compound & space group & case & method & remark & result \\
\hline
hexagonal CaNb$_{2}$N$_{3}$ & P6$_{3}$/mcm, hexagonal & (0001) face & r²SCAN & - & WF 2.68 eV \\
triclinic SrFeN$_{2}$ & P-1, triclinic & - & Boltzmann equation in the hybrid HSE06 & - & proportion of lattice thermal conductivity due to interband phonon tunnelling at 300 K (Boltzmann transport, HSE06) 11.28 %; average phonon linewidth as a percentage of frequency at 300 K from a BTE calculation at the HSE06 level 2.96 % \\
CuNpS2 & P21/c & - & an independent-particle absorption spectrum (r²SCAN, shifted to HSE06's gap) & - & calculated absorption onset offset E$_{onset}$ − E$_{g}$ 0.30 eV; birefringence (λ = 589 nm) 0.244; refractive index at 589 nm 3.56 \\
YRh3Si2 & Imma & - & r²SCAN & - & formation energy per atom -1.13 eV per atom \\
orthorhombic TaCo$_{5}$ & Cmmm, orthorhombic & - & r²SCAN+rVV10 & - & G-modulus 108 GPa; E 281 GPa \\
monoclinic lithium metathiogermanate & Cc, monoclinic & - & r²SCAN+rVV10 & - & total magnetic moment per atom 0.00 μB/atom \\
orthorhombic NiMnO$_{2}$(OH) & Cmc2$_{1}$, orthorhombic & (021) face & r²SCAN & may be polar & γ$_{surf}$ 1.11 J m-2 \\
zincblende aluminum arsenide & - & - & AMSET without the carriers' screening of phonons (r²SCAN's bands fitted to HSE06's, with spin-orbit coupling) & - & AMSET hole drift mobility at T = 600 K 54 cm2/V·s; AMSET-calculated p-type power factor maximized over carrier concentration at 600 K 29.7 μW/(cm K²); Seebeck coefficient calculated with AMSET at 600 K and a hole concentration of 10¹⁹ cm⁻³ 404 uV/K; peak p-type ZT at 600 K with an assumed lattice thermal conductivity 0.85; hole mobility μ$_{h}$ at 600 K along the second-highest-mobility axis (AMSET) 54 cm2/V·s; intrinsic hole–polar-phonon scattering rate at 600 K 46.4 per ps \\
ScMg2Zn & I4/mmm & (100) surface & r²SCAN & - & WF 3.66 eV \\
rhombohedral ZnAlSbTe & R3m, rhombohedral & - & full matrix elements in PBEsol, on HSE06's bands & not converged & electron mobility calculated with full electron–phonon matrix elements 1100 cm2/V·s \\
tetragonal MgAlSn & I4/mmm, tetragonal & - & r²SCAN & - & G-modulus 18 GPa; E 48 GPa \\
monoclinic In$_{2}$Sn$_{5}$Bi$_{2}$ & C2/m, monoclinic & - & r²SCAN+rVV10 & - & middle principal plasma frequency normalised by the highest 0.88; flat-surface absorptance averaged over the solar spectrum 17 %; T$_{vis}$ (daylight, 200 nm thick film) 0.00 %; plasmonic quality factor −ε$_{1}$/ε$_{2}$ at 555 nm 1.12; optical reflectance for 555 nm light 80 %; absolute reflectance anisotropy between polarizations at 555 nm 7 points \\
tetragonal Ni$_{5}$B$_{3}$ & I4/mcm, tetragonal & (102) face, spin polarisation off & r²SCAN & - & WF 5.11 eV \\
rhombohedral Y$_{4}$Ti$_{3}$SnO$_{14}$ & R-3m, rhombohedral & - & r²SCAN with the gap of HSE06, with independent particles & - & n$_{max}$ at 450 nm 2.22 \\
monoclinic CaZrSi$_{2}$O$_{7}$ & C2, monoclinic & temperature: 300, mass of: Ca, mass: 10.0 & Boltzmann equation in the hybrid HSE06, with Ca's mass set to 10 & - & proportion of lattice thermal conductivity due to interband phonon tunnelling at 300 K (Boltzmann transport, HSE06, modified mass for one element) 12.54 %; proportion of heat-carrying phonon scattering due to 4-phonon interactions at 300 K (Peierls-Boltzmann equation, HSE06 hybrid functional, one element assigned a different mass) 17.1 %; phonon mean free path at 50% cumulative lattice thermal conductivity at 300 K (BTE, HSE06, one element's mass changed) 14.4 nm; lattice thermal conductivity along the a axis at 300 K from the Boltzmann transport equation using HSE06, with the mass of one element altered 3.62 W/m-K; HSE06 phonon thermal conductivity in the b direction at 300 K from Boltzmann transport theory with one element's mass artificially altered 3.07 W/m-K; HSE06 phonon thermal conductivity in the c direction at 300 K from the Boltzmann transport equation with the mass of one atomic species changed 4.85 W/m-K \\
tetragonal Zr$_{3}$SnO$_{8}$ & I-42m, tetragonal & - & r²SCAN+rVV10 & - & formation energy per atom -3.29 eV per atom \\